Q: What does PBEsol ΔSCF on r²SCAN+rVV10 geometries give for a C atom (in a molecule with no bond to the surface; bonded to 3 H and C; one of 4 alike) of intact adsorbed SiH2(NEt2)2 on (101)-oriented α-cristobalite SiO2 with a single-silanol surface concentration of 4.9 × 10¹⁴ cm⁻² (surface coverage 0.61 nm⁻²) (remark: not checked against measurements)?
A: The core-level C 1s binding-energy shift (relative to C bonded to 3 H and C in gaseous SiH2(NEt2)2) is 0.33 eV.

Task: estimate the PW6B95-D3(BJ)//ωB97X-D3(BJ) result for the gas-phase ligand exchange Al(CH3)2Cl + AlI3 → Al(CH3)ClI + Al(CH3)I2 (remark: not checked against measurements).
Answer: enthalpy of reaction at 298 K -10.6 kJ/mol